Calculated properties

Crystal; Space group; System; Functional; Remark; Result
ZrTa2SiC4(11-20); P3m1, trigonal; 8.4 Å film; HISS+SOC; -; calculated VBM–CBM gap 0.00 eV
PbSnSSe(010); P21/m, monoclinic; 4.2 Å film; TPSS; -; electron affinity χ 3.23 eV
Hf2Ta2WC5; R-3m, rhombohedral; -; PBEsol; -; average DOS within approximately ±0.4 eV of the Fermi level 0.295 states/eV per atom
LaCuGa; P31m; Pt substituting for Cu (next to 3 Ga and 6 La), 1 in 18; HSE06; -; average DOS within approximately ±0.4 eV of the Fermi level 0.458 states/eV per atom
NbPtCu; -; thin film exposing the (11-20) face, about 9 Å thick, with Ni for the outermost Cu; v2-sregTM; -; electron work function 4.75 eV
Sn2TiS4TeSe; Cm, monoclinic; -; r²SCAN+D3(BJ); -; "mean nearest-neighbour (NN) distance of selenium for a coordination number of 3 2.598 Å; mean nearest-neighbour (NN) distance of tellurium for a coordination number of 3 2.851 Å"
Sn3Ge2Si; I-4m2; (100) surface, 4.3 Å film, hydrogen-capped; HSE06; doubtful: it includes the strain energy of another functional's geometry; surface energy γ relative to the bulk crystal and gas-phase H2 0.330 J m-2
AuIn2; Fm-3m, cubic; titanium dopant on a gold site, 1 in 8; MS-PBEl; -; average DOS within approximately ±0.4 eV of the Fermi level 0.430 states/eV per atom